First-principles data

alpha-Al2O3 (R-3c), C on Al's site next to Ca on Al's site, charge -2
functional: r2SCAN meta-GGA
remark: such values missed their lab check, which had only other elements
initial-state Al 2p core-level shift ΔEB with respect to the perfect crystal for the atom at 2.8 Å from the defect centre: -0.44 eV
initial-state Al 2p core-level shift ΔEB with respect to the perfect crystal for the atom at 3.5 Å from the defect centre: -1.30 eV